Computed values

| compound | symmetry | case | theory | result |
|---|---|---|---|---|
| CsCrP2S7 | C2 | at 300 K | r2SCAN | lattice thermal conductivity (κl) along [100] 1.4 W m-1 K-1; phonon thermal conductivity along b 0.80 W m-1 K-1; κL along c 0.22 W m-1 K-1 |
| ZrTa(PO4)3 | R3c | 300 K | r2SCAN | lattice thermal conductivity (kL) 1.6 W m-1 K-1; phonon thermal conductivity of the isotopically pure crystal 1.6 W m-1 K-1; lattice thermal conductivity including grain-boundary scattering (100 nm grains) 1.5 W m-1 K-1; phononic thermal diffusivity 0.86 mm²/s; anharmonic phonon line width in % of frequency (heat-capacity-weighted average) 3.4 |
| KNiAl2(PO4)3·2H2O | C2/c | 300 K | r2SCAN+U | lattice thermal conductivity (κl) along [100] 1.8 W m-1 K-1; phonon thermal conductivity along b 1.6 W m-1 K-1 |
| Cu3VO6 | Cmc2_1 | 300 K | r2SCAN | lattice thermal conductivity (κl) along [100] 2.1 W m-1 K-1; phonon thermal conductivity along b 1.0 W m-1 K-1; κL along c 3.6 W m-1 K-1 |
| α-GaPO4 | P3121 | at 600 K | r2SCAN | lattice thermal conductivity (kL) 2.6 W m-1 K-1; phonon thermal conductivity of the isotopically pure crystal 2.6 W m-1 K-1; lattice thermal conductivity including grain-boundary scattering (100 nm grains) 2.1 W m-1 K-1; phononic thermal diffusivity 0.95 mm²/s; anharmonic phonon line width in % of frequency (heat-capacity-weighted average) 3.7 |
| Ni(SCN)2 | C2/m | at 300 K | r2SCAN+rVV10 | lattice thermal conductivity (κl) along [100] 15 W m-1 K-1; phonon thermal conductivity along b 7.8 W m-1 K-1; κL along c 2.5 W m-1 K-1 |
| botallackite (Cu2(OH)3Cl) | - | 300 K | r2SCAN+rVV10 | lattice thermal conductivity (κl) along [100] 4.4 W m-1 K-1; phonon thermal conductivity along b 8.4 W m-1 K-1; κL along c 2.0 W m-1 K-1 |
| beta-VO(SO4) | Pnma | at 600 K | r2SCAN+U | lattice thermal conductivity (κl) along [100] 2.8 W m-1 K-1; phonon thermal conductivity along b 3.2 W m-1 K-1; κL along c 1.6 W m-1 K-1 |
| AuSO4 | P-1 | 300 K | r2SCAN+rVV10 | lattice thermal conductivity (kL) 2.6 W m-1 K-1; phonon thermal conductivity of the isotopically pure crystal 2.6 W m-1 K-1; lattice thermal conductivity including grain-boundary scattering (100 nm grains) 2.1 W m-1 K-1; phononic thermal diffusivity 1.3 mm²/s; anharmonic phonon line width in % of frequency (heat-capacity-weighted average) 2.2 |
| SrBi2Al2O7 | R32 | at 300 K | r2SCAN | lattice thermal conductivity (κl) along [100] 1.9 W m-1 K-1; phonon thermal conductivity along b 1.9 W m-1 K-1; κL along c 1.9 W m-1 K-1 |
| KBePO4 | Pna21 | at 300 K | r2SCAN | lattice thermal conductivity (kL) 1.8 W m-1 K-1; phonon thermal conductivity of the isotopically pure crystal 1.8 W m-1 K-1; lattice thermal conductivity including grain-boundary scattering (100 nm grains) 1.6 W m-1 K-1; phononic thermal diffusivity 0.84 mm²/s; anharmonic phonon line width in % of frequency (heat-capacity-weighted average) 3.4 |
| K2Mg(CO3)2 | R-3m | at 300 K | r2SCAN | lattice thermal conductivity (κl) along [100] 4.0 W m-1 K-1; phonon thermal conductivity along b 4.0 W m-1 K-1; κL along c 2.5 W m-1 K-1 |
| AgRu(SO4)2 | C2/m | 300 K | r2SCAN | lattice thermal conductivity (kL) 1.7 W m-1 K-1; phonon thermal conductivity of the isotopically pure crystal 1.7 W m-1 K-1; lattice thermal conductivity including grain-boundary scattering (100 nm grains) 1.6 W m-1 K-1; phononic thermal diffusivity 0.80 mm²/s; anharmonic phonon line width in % of frequency (heat-capacity-weighted average) 3.7 |
| azurite (Cu3(CO3)2(OH)2) | - | 300 K | r2SCAN | lattice thermal conductivity (kL) 4.4 W m-1 K-1; phonon thermal conductivity of the isotopically pure crystal 4.4 W m-1 K-1; lattice thermal conductivity including grain-boundary scattering (100 nm grains) 3.0 W m-1 K-1; phononic thermal diffusivity 1.8 mm²/s; anharmonic phonon line width in % of frequency (heat-capacity-weighted average) 1.8 |
| NaYRuH6 | F-43m | 600 K | r2SCAN | lattice thermal conductivity (kL) 4.2 W m-1 K-1; phonon thermal conductivity of the isotopically pure crystal 4.2 W m-1 K-1; lattice thermal conductivity including grain-boundary scattering (100 nm grains) 3.6 W m-1 K-1; phononic thermal diffusivity 1.3 mm²/s; anharmonic phonon line width in % of frequency (heat-capacity-weighted average) 6.3 |
| Tb2Co(SO4)2(TeO3)2 | P-1 | at 300 K | r2SCAN+U | lattice thermal conductivity (κl) along [100] 2.8 W m-1 K-1; phonon thermal conductivity along b 2.0 W m-1 K-1; κL along c 2.0 W m-1 K-1 |
| Mn(SeO4)2 | C2/m | 300 K | r2SCAN+rVV10 | lattice thermal conductivity (kL) 2.8 W m-1 K-1; phonon thermal conductivity of the isotopically pure crystal 2.8 W m-1 K-1; lattice thermal conductivity including grain-boundary scattering (100 nm grains) 2.5 W m-1 K-1; phononic thermal diffusivity 1.3 mm²/s; anharmonic phonon line width in % of frequency (heat-capacity-weighted average) 2.6 |
| Cr(BF4)2 | C2/c | at 300 K | r2SCAN+U | lattice thermal conductivity (kL) 1.1 W m-1 K-1; phonon thermal conductivity of the isotopically pure crystal 1.1 W m-1 K-1; anharmonic phonon line width in % of frequency (heat-capacity-weighted average) 5.1 |
| NiCr3(SO4)6 | R3 | 300 K | r2SCAN+U | lattice thermal conductivity (κl) along [100] 1.6 W m-1 K-1; phonon thermal conductivity along b 1.6 W m-1 K-1; κL along c 1.6 W m-1 K-1 |
| Ba4Mg(CN2)4F2 | P21/c | at 300 K | r2SCAN | lattice thermal conductivity (kL) 1.6 W m-1 K-1; phononic thermal diffusivity 0.78 mm²/s; anharmonic phonon line width in % of frequency (heat-capacity-weighted average) 3.5 |
| MoO(SO4) | P-1 | 300 K | r2SCAN+U | lattice thermal conductivity (kL) 6.5 W m-1 K-1; phonon thermal conductivity of the isotopically pure crystal 6.5 W m-1 K-1; lattice thermal conductivity including grain-boundary scattering (100 nm grains) 4.1 W m-1 K-1; phononic thermal diffusivity 3.0 mm²/s; anharmonic phonon line width in % of frequency (heat-capacity-weighted average) 2.7 |
| CaB12H12 | C2/c | 300 K | r2SCAN | lattice thermal conductivity (κl) along [100] 0.49 W m-1 K-1; phonon thermal conductivity along b 0.58 W m-1 K-1; κL along c 0.37 W m-1 K-1 |
| Ni(ClO4)2 | R-3 | 300 K | r2SCAN+rVV10 | lattice thermal conductivity (κl) along [100] 3.8 W m-1 K-1; phonon thermal conductivity along b 3.8 W m-1 K-1; κL along c 1.4 W m-1 K-1 |
| BaMgP2O7 | P21/c | at 300 K | r2SCAN | phonon thermal conductivity along b 1.9 W m-1 K-1; κL along c 1.1 W m-1 K-1 |
| Ca3Al2Ge3O12 garnet | - | 600 K | r2SCAN | lattice thermal conductivity (kL) 5.4 W m-1 K-1; lattice thermal conductivity including grain-boundary scattering (100 nm grains) 3.9 W m-1 K-1; phononic thermal diffusivity 1.6 mm²/s |
| Zn4P6N12S | I-43m | 600 K | r2SCAN | lattice thermal conductivity (kL) 13 W m-1 K-1; lattice thermal conductivity including grain-boundary scattering (100 nm grains) 5.6 W m-1 K-1; phononic thermal diffusivity 4.6 mm²/s |
| CuP2O6 | C2/c | 300 K | r2SCAN | lattice thermal conductivity (kL) 1.7 W m-1 K-1; phonon thermal conductivity of the isotopically pure crystal 1.7 W m-1 K-1; phononic thermal diffusivity 0.76 mm²/s; anharmonic phonon line width in % of frequency (heat-capacity-weighted average) 2.6 |
| AgP2O6 | Cmcm | 600 K | r2SCAN | lattice thermal conductivity (kL) 2.8 W m-1 K-1; phonon thermal conductivity of the isotopically pure crystal 2.8 W m-1 K-1; lattice thermal conductivity including grain-boundary scattering (100 nm grains) 2.7 W m-1 K-1; phononic thermal diffusivity 1.0 mm²/s; CV 2.82 MJ/(m³ K); anharmonic phonon line width in % of frequency (heat-capacity-weighted average) 4.6 |
| C4H4Li2O6 | Cc | 300 K | r2SCAN+rVV10 | lattice thermal conductivity (κl) along [100] 3.7 W m-1 K-1; phonon thermal conductivity along b 2.9 W m-1 K-1; κL along c 1.4 W m-1 K-1 |
| LiAlB14 | Imma | at 600 K | r2SCAN | lattice thermal conductivity (kL) 3.4 W m-1 K-1; phonon thermal conductivity of the isotopically pure crystal 3.6 W m-1 K-1; lattice thermal conductivity including grain-boundary scattering (100 nm grains) 3.3 W m-1 K-1; phononic thermal diffusivity 0.77 mm²/s; anharmonic phonon line width in % of frequency (heat-capacity-weighted average) 7.2 |
| CH4LiN3 | P2_1/c | 300 K | r2SCAN+rVV10 | lattice thermal conductivity (κl) along [100] 3.1 W m-1 K-1; κL along c 4.7 W m-1 K-1 |
| Na2CN2 | C2/m | 300 K | r2SCAN | lattice thermal conductivity (κl) along [100] 7.1 W m-1 K-1; phonon thermal conductivity along b 7.1 W m-1 K-1; κL along c 5.4 W m-1 K-1 |